DFT results

Task: estimate the PBEsol (partly with r2SCAN force constants) + T-matrix and Boltzmann transport result for substitutional Cr on the Ge site (CrGe) in zinc-blende GeSi (ordered supercell, q = 0, 2 unpaired spins) (remark: the same calculation in r2SCAN missed its lab check; leaves out scattering by the defect's spin or reorientation; from a small supercell, whose images affect the defect strongly; the real, disordered material conducts heat much less well).
Answer: κ_L at room temperature with 1 × 10¹⁷ defects/cm³ 109 W m-1 K-1, phononic thermal conductivity at room temperature with 1 × 10¹⁸ defects per cubic centimeter 106 W m-1 K-1, phonon thermal conductivity at room temperature and a defect density of 1 × 10¹⁹ cm⁻³ 89.3 W m-1 K-1, κ_L at room temperature with 1 × 10²⁰ defects/cm³ 47.9 W m-1 K-1 and κ_lat(300 K) at a defect concentration of 1×10²¹ cm⁻³ 18.5 W m-1 K-1

Q: What does B2GP-PLYP-D3(BJ)//ωB97X-D3(BJ) give for the dissociative (e,2e) ionization of gas-phase BH3(PH3) to PH3⁺ and neutral BH3 (remark: not checked against measurements)?
A: The thermodynamic threshold energy at 0 K is 10.58 eV.